First-principles data

| compound | space group | method | remark | ΔEf [eV atom⁻¹] |
|---|---|---|---|---|
| HgAs2 | Fmmm | LAK | - | 0.36 |
| BaPbHf2O6 | Cm | r2SCAN+rVV10 | - | -3.16 |
| ZrV2N | P4/nmm | rSCAN | doubtful: it includes the strain energy of another functional's geometry | -0.98 |
| Ta3Pd2Zn | P4mm | MACE-MPA-0 (machine-learned potential) | - | -0.25 |
| ZrTeS4 | P2/m | DFT (r2SCAN) | doubtful: it includes the strain energy of another functional's geometry | -0.87 |
| Hf2WSe4Te2 | P3m1 | r2SCAN+rVV10 | - | -0.92 |
| Cu3Au-type Au3Li | - | SCAN | - | -0.44 |
| Al2PTaO8 | Cmmm | DFT (PBEsol) | - | -2.64 |
| InGaS3 | P63/mmc | DFT (LDA) | - | -0.60 |
| Ti3Ni2Ga | P4/mmm | DFT (r2SCAN) | - | -0.40 |
| MgBeGe2As4 | I-4 | optPBE-vdW | - | -0.21 |
| PdNiSb | F-43m | DFT (r2SCAN) | - | -0.22 |